First-principles data

cubic Ho4FeGa12 (Im-3m) was studied in r2SCAN meta-GGA, where its states at the Fermi level equals 0.25 per eV per atom.
monoclinic BaCu3Ge2 (C2/m) was studied in r2SCAN meta-GGA, where its plasma frequency equals 4.09 eV, its rms Fermi velocity equals 5.63 ×10⁵ m/s, its resistivity times mean free path equals 17.4 ×10⁻¹⁶ Ω m², its lowest plasma frequency equals 2.32 eV, its highest plasma frequency equals 5.91 eV and its resistivity times mean free path along best axis equals 8.73 ×10⁻¹⁶ Ω m².